We ran r2SCAN on Au3BiSb (No. 2) and found that its N(E_F) including spin-orbit coupling is 0.38 per eV per atom.

When Rb2Tl3Br5 (No. 12) is calculated with r2SCAN+rVV10 shifted to the HSE06 gap, the refractive index n_b at 589 nm is 1.94, the refractive index at 589 nm nearly normal to the ab plane is 2.03 and the index of refraction at 4° to the a-axis for a wavelength of 589 nm is 2.07.

We ran r2SCAN on Y4Mg (I4/mmm) and found that its reflectance dip wavelength is 660 nm and its R_min at the reflectivity dip is 46 %.

We ran r2SCAN on Pd4Cu5Ge (No. 2) and found that its principal EFG component V_zz at the Ge site is 8.75 ×10²¹ V/m², its η_Q(Ge) is 0.18, its abs(C_Q) for Ge is 41.5 MHz and its highest NQR transition frequency for Ge is 6.89 MHz.